Simulation summary

Task: estimate the DFT (r2SCAN) result for the (211) surface of K3MoF6 (Ia-3) (remark: perhaps lowered by a distortion).
Answer: surface energy γ 0.5 J m-2

Task: estimate the DFT (r2SCAN) result for tetragonal intermetallic Pd$_2$Cu$_{12}$AgAu$_9$ (No. 99).
Answer: density 13.83 g/cm^3, energy above the lowest-energy combination of other phases 30 meV atom⁻¹, atomisation energy per atom 3.75 eV/atom and DOS at E$_F$ 0.27 per eV per atom

Task: estimate the r2SCAN+U result for the neutral point defect V$_\text{O}$ in rhombohedral ordered MgHf$_{0.5}$Ti$_{0.5}$O$_3$ (No. 146).
Answer: change in net magnetic moment per vacancy 0.00 Bohr magnetons

Task: estimate the DFT (r2SCAN) result for an orthorhombic Ga$_4$GeBiAs$_2$(100) slab (No. 25).
Answer: surface energy γ 0.6 J m-2